DFT results

With DFT (r2SCAN), we obtain for K2BaCd2Te4 (010) in C2/m, No. 12 (6.9 Å thick) an electron affinity of 2.85 eV.
Calculations on a (100)-oriented slab of WRh2Co (approximately 8 Å in thickness, {0001}-oriented in the parent hexagonal frame, iridium in place of the outermost cobalt) with DFT-PBEsol yield a mean distance to the nearest neighbour of 2.560 Å, a height between the outermost atoms of 6.495 Å and a distance from a replaced site to the nearest atom of the rest of the film of 2.558 Å.
With hybrid DFT (HSE06), we obtain for neutral Vac_Ba (next to 7 Zn) in Ba4AgZn3 in Pmm2, No. 25 (32-atom cell, chemical potentials of the pure elements) (remark: doubtful: it includes the strain energy of another functional's geometry) a defect formation energy of 1.34 eV.
Calculations on La3CoGa3Sn2 in P-62m, No. 189 with GAM yield a theoretical band gap of 0.00 eV.
Calculations on Te substituting for Cu (site 1 of 2) in Cu3AsS4 in I-42m (1 in 12) with r²SCAN+rVV10 yield a substitution energy of 2.43 eV.
Calculations on a neutral Al vacancy (site 5 of 5) in In3Al5P6Sb2 in Cm (48-atom cell, from the pure elements) with r²SCAN+D4+SOC (remark: doubtful: it includes the strain energy of another functional's geometry) yield a defect formation energy of 4.77 eV.
With DFT (r2SCAN), we obtain for Br_S in Y4SeS2 in R-3m, No. 166 (1/8 substitution) a lattice constant a of 3.924 Å, a lattice constant c of 38.55 Å, a mean distance from the doped site to its 6 nearest neighbours of 2.916 Å and a change in volume per atom of 1.097 %.
Calculations on Ag2SnAsSe4 in P1, No. 1 with HISS yield a density of states within about 0.4 eV of the Fermi level of 0.329 states/eV per atom.
With HSE12, we obtain for the (101) surface plane of magnesium indium selenide (MgIn2Se4) in I-42m, No. 121 (5.2 Å thick) a theoretical smallest direct gap of 2.812 eV.
With DFT-PBEsol, we obtain for the (11-20) surface of SrCaAu2Zn2 in P-3m1 (9.0 Å film) a work function of 3.26 eV.
With hybrid DFT (HSE06), we obtain for Co2PdNi in P-6m2, No. 187 a theoretical band gap of 0.00 eV.
With r²SCAN+SOC, we obtain for Mg6Pd2Cu (11-20) in P-3m1, No. 164 (6.9 Å thick) (remark: doubtful: it includes the strain energy of another functional's geometry) a surface energy of 0.94 J/m².
Calculations on Ti2MoAu (110) in Fm-3m, No. 225 (8.9 Å thick) with hybrid DFT (HSE06) yield a density of states within about 0.2 eV of the Fermi level of 0.561 states/eV per atom.
With DFT (r2SCAN), we obtain for MgGa2S2Te2 in P1, No. 1 an energy of formation of -0.81 eV per atom.
With v2-sregTM, we obtain for Ti2InAl (110) in P4/mmm, No. 123 (4.1 Å thick) a work function of 4.13 eV.
Calculations on HfTiGe in P4/nmm with BLYP yield a density of states within about 0.4 eV of the Fermi level of 0.793 states/eV per atom.
Calculations on the (101) surface of Nb4GaGe in P4/mcc (10.0 Å film) with optB88-vdW yield a work function of 4.19 eV.
Calculations on neutral Vac_Pd (site 4 of 4) in Ca3MgPd8 in Cm, No. 8 (36-site supercell) with DFT-PBEsol yield a density of states within about 0.4 eV of the Fermi level of 0.535 states/eV per atom.
With DFT-PBEsol, we obtain for Li2NbO3 in C2/m a hole mass (harmonic mean over directions) of 1.686 m_e, a shear modulus (Hill average) of 68.89 GPa, a Young's modulus (Hill average) of 171.7 GPa, a Poisson's ratio (Hill average) of 0.246 and a longitudinal speed of sound in a polycrystal of 6.719 km/s.
With DFT-PBEsol, we obtain for a neutral Sn interstitial in Cu6SnO8 in Fm-3m (30-atom cell) a density of states within about 0.4 eV of the Fermi level of 0.478 states/eV per atom.
With SevenNet-l3i5 (machine-learned potential), we obtain for ZrTiAs2Te2 (100) in Imm2, No. 44 (5.4 Å thick) a surface energy of 0.79 J/m².
Calculations on the (100) surface of Au3Al2 in Pnma (17.9 Å film) with DFT-PBEsol yield a density of states within about 0.2 eV of the Fermi level of 0.328 states/eV per atom.
Calculations on neutral Vac_Lu in LuAP (LuAlO3) in Imma, No. 74 (40-atom cell, chemical potentials of the pure elements) with hybrid DFT (HSE06) (remark: doubtful: it includes the strain energy of another functional's geometry) yield a defect formation energy of 14.03 eV.
With DFT-PBEsol, we obtain for Y3NiIn5 (10-10) in P-62m, No. 189 (12.8 Å thick) a surface energy of 1.06 J/m².
Calculations on Li3Ag2Cu in Amm2, No. 38 with DFT (LDA) (remark: doubtful: it includes the strain energy of another functional's geometry) yield an energy of mixing from Ag5Cu and Li5Cu in the Amm2 structure of -155.6 meV/atom.
Calculations on Sr9Sn3O2 in P-3m1, No. 164 with hybrid DFT (HSE06) yield a theoretical widest gap near the Fermi level of 0.346 eV and a theoretical gap between filled and empty levels of 0.346 eV.
Calculations on N substituting for C (site 1 of 3) in Ti4MoC5 in R-3m (1 in 20) with HSE12s yield a density of states within about 0.4 eV of the Fermi level of 0.203 states/eV per atom.
Calculations on neutral Va_O (next to 1 Ta and 2 V) in VTaO4 in P2/c, No. 13 (24-atom cell, chemical potentials of the pure elements) with DFT-PBEsol yield a defect formation energy of 5.85 eV.
Calculations on In substituting for Ga in Ga2S2Te in I41md (1 in 12) with r²SCAN+D3(BJ) yield a theoretical widest gap near the Fermi level of 2.440 eV and a theoretical gap between filled and empty levels of 2.440 eV.
Calculations on BaMgBiF (100) in P4/nmm, No. 129 (9.3 Å thick) with HISS+SOC yield an ionization potential of 3.27 eV.
With rMS-RPBEl, we obtain for an isolated sheet of CaO4Cl2 in Ccce, No. 68 (2-layer stack) an ionization potential of 4.64 eV.
Calculations on neutral B_i in InAl2B3N6 in Cm, No. 8 (36-site supercell) with MGGAC yield a net spin moment of the cell of 0.992 μB and a largest spin moment on one atom of 0.269 μB.